PbAu₃ (I4/mmm) was studied in DFT (r2SCAN), where its net moment equals 0.0 μB/atom. Within r²SCANh, alpha-rubidium azide is found to have a net moment of 0.0 μB/atom. Within DFT (r2SCAN), VIn₂O₅ (Pnma) (remark: the magnetic order is undecided) is found to have a net moment of 0.1 μB/atom. Ti₃GeO₈ (Cmmm) was studied in DFT (r2SCAN), where its net moment equals 0.0 μB/atom. Tl₂AuPd (P3̄m1) was studied in DFT (r2SCAN), where its net moment equals 0.0 μB/atom. Within r²SCAN+rVV10, Hf4PdC3 (R-3m) is found to have a net moment of 0.0 μB/atom. Within DFT (r2SCAN), In₃Cu₂La₃ (Cmcm) is found to have a net moment of 0.0 μB/atom. Within r²SCAN+rVV10, SrGeOSe2 (P212121) is found to have a net moment of 0.0 μB/atom. Fe5Ir3 (Cmmm) was studied in DFT (r2SCAN), where its net moment equals 2.3 μB/atom. PtRhSr₄ (C2/c) was studied in DFT (r2SCAN), where its net moment equals 0.0 μB/atom. InNa₃S₃ (C2/c) was studied in DFT (r2SCAN), where its net moment equals 0.0 μB/atom. scheelite-type lithium yttrium molybdate (I4̄) was studied in hybrid DFT (HSE06), where its net moment equals 0.0 μB/atom. Au (Fm-3m) was studied in revTPSS, where its net moment equals 0.0 μB/atom. Ta₃ZrC₄ (I4/mmm) was studied in DFT (r2SCAN), where its net moment equals 0.0 μB/atom. Within HSE06+D3, bismuth antimonide (R3m) is found to have a net moment of 0.0 μB/atom. Within r²SCAN+rVV10, BeHCl (Immm) is found to have a net moment of 0.0 μB/atom. ordered Hf₀.₂₅Zr₀.₇₅ (P6̄m2) was studied in DFT (r2SCAN), where its net moment equals 0.0 μB/atom. Within r²SCAN+rVV10, HgMg₂Se₃ (Imm2) is found to have a net moment of 0.0 μB/atom. Within DFT (r2SCAN), InAu₂Zr₂ (P4/mbm) is found to have a net moment of 0.0 μB/atom. Y2Ir2Zn (Immm) was studied in DFT (r2SCAN), where its net moment equals 0.0 μB/atom. α-hafnium oxide phosphate (C2/m) was studied in DFT (r2SCAN), where its net moment equals 0.0 μB/atom. cuprite (dicopper oxide) was studied in hybrid DFT (HSE06), where its net moment equals 0.0 μB/atom. Within r²SCAN+rVV10, GaAg₂Te₃ (Imm2) is found to have a net moment of 0.0 μB/atom. Ag₄BaGe₂ (R3̄m) was studied in DFT (r2SCAN), where its net moment equals 0.0 μB/atom. Within DFT (r2SCAN), BaAlBO4 (Cm) is found to have a net moment of 0.0 μB/atom. AlAsO3 (R-3) was studied in DFT (r2SCAN), where its net moment equals 0.0 μB/atom. Ba₂Ge₅Si₃O₁₈ (P6̄) was studied in DFT (r2SCAN), where its net moment equals 0.0 μB/atom. Within DFT (r2SCAN), IrCo₂ (Cm) is found to have a net moment of 1.4 μB/atom. Within r²SCAN0, rhombohedral perovskite lanthanum aluminum oxide is found to have a net moment of 0.0 μB/atom. SnGaCa₂ (Amm2) was studied in DFT (r2SCAN), where its net moment equals 0.0 μB/atom. double perovskite barium holmium niobate was studied in r²SCAN0 (remark: 4f moments left out), where its net moment equals 0.0 μB/atom. GaLa₃OS₅ (Pnma) was studied in DFT (r2SCAN), where its net moment equals 0.0 μB/atom.